When the reactant complex of the gas-phase insertion ScCp2Cl + SiCl2 → Sc(SiCl3)Cp2 (S = 0) is calculated with ωB97X-D3(BJ), the length of the Sc–Cl bond that is cleaved in the reaction is 2.58 angstrom, the MBO of the Sc–Cl bond that breaks in the reaction is 0.51, the Sc-Si bond distance (bond that forms during the reaction) is 3.57 angstrom, the Mayer bond order of the Sc–Si bond formed in the reaction is 0.02, the Si-Cl bond distance (bond that forms during the reaction) is 2.28 angstrom and the Mayer bond order of the Si–Cl bond formed in the reaction is 0.72. We ran ωB97X-D3(BJ) on the ligand redistribution ScBr3(g) + TiCl4(g) → ScBr2Cl(g) + TiBrCl3(g) and found that its Sc-Cl bond length in the first product (bond formed by the reaction) is 2.26 angstrom, its first-product Mayer bond order for the newly created Sc–Cl bond is 1.11, its partial atomic charge (Hirshfeld) on Sc in product 1 is 0.63 e, its Ti–Br internuclear separation for the new bond in the second-listed product is 2.30 angstrom, its Mayer bond index for the Ti-Br bond formed in the second product is 1.21 and its Hirshfeld charge at the Ti center of the second product is 0.39 e.